Simulation summary

We ran r2SCAN on an O atom (neighbours Zn at 1.94 Å (which has 3 O), Zn at 1.98 Å (4 O), Zn at 2.01 Å (3 O), Zn at 2.04 Å (5 O); 2.34 Å from the defect) at an O vacancy (charge +1; the missing O was bonded to 1 In, 1 Ga and 2 Zn; nearest metals Zn at 1.6 Å, Ga at 1.9 Å, Zn at 2.3 Å, In at 3.0 Å and Ga at 3.2 Å) in amorphous-phase InGaZnO4 (remark: not checked against measurements; a learned potential made the glass; the structure isn't a minimum in HSE06; this form is never the stable one in HSE06) and found that its isotropic ¹⁷O hyperfine coupling is -72.3 MHz, its principal ¹⁷O hyperfine value (smallest in size) is -63.5 MHz, its principal ¹⁷O hyperfine value (middle in size) is -63.9 MHz and its principal ¹⁷O hyperfine value (largest in size) is -89.5 MHz.
We ran r2SCAN+rVV10 on acetone adsorbed on amorphous SiO2 with 4.1 OH per nm² (associative (non-dissociative) adsorption at 0.69 nm⁻²) (remark: one small patch, and a learned potential made the glass; the surface is metastable, as it has a lower form; at best metastable, as a reacted form is lower in r2SCAN+rVV10) and found that its net Bader charge on the adsorbate is 0.07 e and its vacuum level shift on adsorption is 0.07 eV.